## IrPtSi2 [P21/m]
GGA-PBEsol results
frequency of the lowest Γ-point optical mode (negative values denote imaginary frequencies): 65.44 cm-1

## Sn2STe3 [P2/m, #10]
LAK results
DOS within ~0.4 eV of EF: 0.375 states/eV per atom

## CsRb2Sn3Br9 [P-3m1]
GGA-PBE results
harmonic average of the effective mass of holes over crystal directions: 0.067 m₀

## Sc4InN5(010) slab [Immm, #71], 4.5 Å thick film
DFT-LDA results
VBM depth below vacuum: 4.25 eV

## In3GaAs4 [P3m1, #156]
PET-OMAD-S+D3(BJ) (machine-learned potential) results
V/N: 26.0 A^3/atom

## Al3InN4 [Pm-3m, #221]
GGA-PBE results
remark: doubtful: it includes the strain energy of another functional's geometry
mixing energy relative to AlN and InN in the Fm-3m structure: 283.6 meV per atom

## Ge2Sn(11-20) slab [P-3m1, #164], 8.4 Å slab, dangling bonds saturated with H
GGA-PBEsol results
surface energy γ relative to the bulk crystal and gas-phase H2: 0.373 J/m^2

## Ga2AlAs3(010) slab [Imm2, #44], 12.1 Å thick film
r²SCAN results
VBM depth below vacuum: 5.37 eV